Simulation summary

- α-cristobalite SiO2(101) with a single-silanol density of 4.9 nm⁻², reaction Si-O-H* + SiCl4 → Si-O-SiCl3* + HCl (next cycle's ligand exchange; following O-H* + SiCl4 → O-SiCl3* + HCl and then O-SiCl3* + H2O → O-SiCl2(OH)* + HCl and then O-SiCl2(OH)* + H2O → O-SiCl(OH)2* + HCl and then O-SiCl(OH)2* + H2O → O-Si(OH)3* + HCl; the grafted Si is bonded to one O of the surface), 1.63 nm² cell: transition-state theory on HSE06-D3(BJ)//r2SCAN+rVV10 with a ωB97M-V cluster correction (remark: r2SCAN+rVV10 missed its lab check on barriers; a higher saddle may lie on the way) log10 of the rate of crossing the barrier in s⁻¹ (from the gas at 1 Torr, per free site, 100 °C) -4.7, log10 of the rate of crossing the barrier in s⁻¹ (from the gas at 1 Torr, per free site, 200 °C) -3.6, log10 of the rate of crossing the barrier in s⁻¹ (from the gas at 1 Torr, per free site, 300 °C) -2.8, log10 of the rate of crossing the barrier in s⁻¹ (from the gas at 1 Torr, per free site, 400 °C) -2.2, log10 of the rate constant of crossing the barrier in s⁻¹ (from the adsorbed state, 100 °C) 0.1, log10 of the rate constant of crossing the barrier in s⁻¹ (from the adsorbed state, 200 °C) 2.5